{"compound": "bare monoclinic HfO2(001)", "system": "O atom (in O2; bonded to O, and to 2 Hf of the surface; O-O 1.40 Å, O-surface Hf 2.19 to 2.30 Å) of reacted O3 (split into O2 (on Hf) and O (on Hf and O)), coverage 0.95 per nm²", "method": "PBEsol ΔSCF on r²SCAN+rVV10 geometries", "remark": "its lab check passed, but had no case like this; the surface is metastable, as it has a lower form; other products may be lower; less sure, as electrons probably drifted into a level that the hole pulls down", "BE(O 1s) relative to E_vac of the surface prior to adsorption (single-line experimental calibration) [eV]": 538.46, "O 1s binding energy shift relative to the substrate peak [eV]": 2.28}
{"compound": "bare α-Al2O3(0001)", "system": "surface O atom (bonded to 3 Al, and to Zr of the adsorbate; level with the adsorbate-free surface's top heavy atom; one of 3 alike) beside intact adsorbed Zr(NEtMe)4, coverage 0.73 per nm²", "method": "r²SCAN ΔSCF on r²SCAN+rVV10 geometries", "remark": "its lab check passed, but had no case like this", "BE(O 1s) relative to E_vac of the surface prior to adsorption (single-line experimental calibration) [eV]": 535.68, "O 1s binding energy shift relative to the substrate peak [eV]": 0.34, "initial-state component of the O 1s binding energy shift with respect to the substrate line [eV]": 0.43, "core-hole screening contribution to the O 1s BE shift relative to the substrate signal [eV]": -0.09}
{"compound": "OH-terminated α-cristobalite SiO2(101) bearing 4.9 single Si–OH groups per square nanometer", "system": "surface O atom (bonded to Si, and to Hf of the adsorbate; 0.4 Å below the adsorbate-free surface's top heavy atom) beside the adsorbed product of the step O-Hf(NEtMe)3* + glycol → O-Hf(NEtMe)2(OCH2CH2OH)* + HNEtMe (earlier: Hf(NEtMe)4 binds at O-H and loses NEtMe as HNEtMe), coverage 0.61 per nm²", "method": "HSE06 ΔSCF on r²SCAN+rVV10 geometries", "remark": "its lab check passed, but had no case like this; the product may have lower forms", "BE(O 1s) relative to E_vac of the surface prior to adsorption (single-line experimental calibration) [eV]": 536.36, "O 1s binding energy shift relative to the substrate peak [eV]": -1.60}